One impact of a neutral 25 eV Kr atom on amorphous SiO2 with 4.1 Si-CH3 per nm² (incident along the normal, on a line that passes 0.98 Å from H 1.2 Å above the top and 1.54 Å from H 1.4 Å above the top, slab at 0 K) was studied in r²SCAN molecular dynamics (remark: one trajectory, not a mean; a learned potential made the glass), where its max. Kr depth relative to the highest host atom (positive below, negative above) equals 3.86 Å, its projectile–C d_min over the whole run equals 2.26 Å, its projectile–H d_min over the whole run equals 1.90 Å, its projectile–O d_min over the whole run equals 2.50 Å and its projectile–Si d_min over the whole run equals 2.03 Å.